Computed values

PBEsol on rescaled r2SCAN geometries run on hexagonal Re in P6₃/mmc, freestanding 1.9 nm (101̄1) film, 18-atomic-layer slab, Re-terminated on both sides with an unrelaxed first interlayer spacing of 0.35 Å (remark: this method missed its lab check on elements' work functions) finished: work function = 5.05 eV
RPBE on rescaled r2SCAN geometries run on cubic AlSc in Pm3̄m, isolated [100] nanowire with a diameter of 1.52 nm, made, modeled as a periodic Al₁₆Sc₁₆ cell of 32 atoms (remark: this method missed its lab check on elements' work functions) finished: work function = 3.45 eV